Computed values

## amorphous SiO2 with 4.1 OH per nm², reaction [C5H9O2]* + Hf(NMe2)4 → NMe2* + [C5H9O2]Hf(NMe2)3 (Hf(NMe2)4 = tetrakis(dimethylamido)hafnium) at a full inhibitor layer of pivalic acid (bound by tBuCOOH + OH* → C5H9O2* + H2O; 2.8 per nm²), 1.45 nm² cell, gas at 10 Pa
transition-state theory on rev-vdW-DF2//r2SCAN+rVV10 results
remark: not checked against measurements; an unconfirmed saddle; one patch of a glass that a learned potential made; the slab has a lower form; with estimated vibrations
log10 of the net rate per site in s⁻¹ at 150 °C, ignoring competing reactions: -23.1
log10 of the net rate per site in s⁻¹ at 250 °C, ignoring competing reactions: -20.1
log10 of the net rate per site in s⁻¹ at 350 °C, ignoring competing reactions: -18.1